crystal & system & functional & remark & Bader charge of Bi (at rest) [e] & Bader volume of Bi (at rest) [Å³] & magnetic moment of Bi (at rest) [μB] & distance from Bi to its nearest atom (at rest) [Å] \\
\hline
interstitial Bi in amorphous Ru$_{72}$B$_{28}$ & largest-void insertion with ionic relaxation, mean of the per-site values & r2SCAN meta-GGA & a learned potential made the glass & 0.50 & 18.2 & 0 & 2.62 \\